Simulation summary

crystal & symmetry & system & method & remark & electron effective mass [electron masses] & expt. \\
\hline
ordered In$_{0.2}$Sc$_{0.8}$N & I4/m & (001) in-plane biaxial strain of +0.75% & r2SCAN & - & 0.53 & - \\
LiAlZr2O6 & Pmm2 & - & PBEsol & - & 0.54 & - \\
ZnNi$_{3}$O$_{7}$ & R$\bar{3}$ & +2% biaxial strain parallel to (0001), zero out-of-plane strain & r2SCAN & - & 1.59 & - \\
Zn$_{3}$Mg$_{2}$S$_{3}$Te$_{2}$ & R3m & - & PBEsol & - & 0.18 & - \\
Ac$_{2}$ZnO$_{4}$ & I4/mmm & (001) in-plane biaxial strain of +1% & PBEsol & - & 0.49 & - \\
InScB2N4 & I-42m & - & TASK & - & 0.59 & - \\
LiCsTeBr$_{4}$Cl$_{2}$ & C2 & pressurized to 2 GPa & PBEsol & - & 0.99 & - \\
carbon dioxide & Cmce & - & r2SCAN+rVV10 & - & 0.71 & - \\
CH$_{7}$P$_{7}$O$_{4}$ & Pc & (100) in-plane biaxial strain of +1% & r2SCAN+D3(BJ)-ATM & - & 2.46 & - \\
C$_{10}$H$_{22}$MnN$_{4}$O$_{16}$P$_{4}$ & P$\bar{1}$ & pressurized to 7.5 GPa & HSE06 & doubtful & 7.89 & - \\
Ga2Al4P3Sb3 & P-4m2 & P-4m2 order with 22% unlike pairs & PBEsol & - & 0.13 & - \\
Mo$_{2}$PbIn$_{2}$O$_{8}$ & R$\bar{3}$m & - & PBEsol & doubtful & 1.91 & - \\
CdCu$_{2}$SiTe$_{4}$ & Ama2 & - & r2SCAN & doubtful & 0.27 & - \\
PbBaO$_{2}$ & P4/mmm & - & r2SCAN & - & 0.21 & - \\
Al4Te4BrClI2 & P1 & - & LDA & - & 0.39 & - \\
Sr$_{5}$N$_{2}$Se$_{2}$ & C2/m & (001) in-plane biaxial strain of -1.5% & r2SCAN & - & 0.29 & - \\
chalcopyrite magnesium germanium arsenide & - & +2.4% biaxial strain parallel to (100), zero out-of-plane strain & HSE06 & - & 0.09 & - \\
TaBiBa$_{2}$O$_{6}$ & Pmm2 & uniaxial ε_[010] = -3%, ε$_{⊥}$ = 0 & PBEsol & doubtful & 1.23 & - \\
Ca$_{2}$CN$_{2}$H$_{2}$ & P$\bar{3}$m1 & - & PBEsol & - & 0.83 & - \\
AuLi$_{3}$Te$_{2}$ & I4$_{1}$32 & - & r2SCAN & - & 0.41 & - \\
ordered AlP$_{0.75}$As$_{0.25}$ & R3m & - & TASK & - & 0.32 & - \\
Cu$_{2}$SrO$_{2}$ & I4$_{1}$/amd & - & PBEsol & - & 0.30 & - \\
zirconium germanate & P4/nbm & (001) in-plane biaxial strain of +1% & AK13 & - & 1.51 & - \\
SnCl3Br & Pmn21 & - & r2SCAN & - & 0.97 & - \\
C$_{6}$H$_{9}$N$_{3}$O$_{2}$ & P2$_{1}$ & - & r2SCAN+D3(BJ) & - & 3.73 & - \\
tellurium & P4$_{1}$ & - & rev-vdW-DF2 & doubtful: the gap is so narrow that the bands may be inverted & 0.11 & Te (P3121): electron mass 0.08 m_e (density-of-states) \\
silver carbonate & P2$_{1}$/m & ε_[100] = +0.75%, uniaxial & BEEF-vdW & - & 0.70 & - \\
RuAgF6 & P-31c & - & HSE06 & doubtful & 6.73 & - \\
BiTeF & P6$_{3}$mc & - & HSE06+D3(BJ) & - & 0.27 & - \\
GeSi$_{5}$ & P$\bar{3}$m1 & ε_[0001] = -2%, uniaxial & r2SCAN & - & 0.29 & - \\
SnZrSe$_{2}$S$_{2}$ & P$\bar{4}$ & pressurized to 4.5 GPa & PBEsol & - & 0.47 & - \\
Ti2SiGeO8 & I-4m2 & on the lattice of Zr2SiGeO8 & TPSS & - & 4.16 & - \\